DFT results

single rhodium solute atom on a substitutional site 2.5 Å below the (110) surface of copper by rev-vdW-DF2 -> z(Rh) − z(top atoms of clean surface) -2.44 Å, off-site relaxation distance of rhodium 0.03 Å, closest rhodium–copper contact distance 2.52 Å, net charge on rhodium (Bader partitioning) -0.36 e, largest shift in a host atom's position 0.07 Å
Rh in place of one Co atom 4.3 Å below the Co/Si-terminated CoSi(100) surface by rev-vdW-DF2 -> z(Rh) − z(top atoms of clean surface) -4.32 Å, off-site relaxation distance of rhodium 0.03 Å, closest rhodium–silicon contact distance 2.39 Å, closest rhodium–cobalt contact distance 2.74 Å, net charge on rhodium (Bader partitioning) -1.11 e, largest shift in a host atom's position 0.10 Å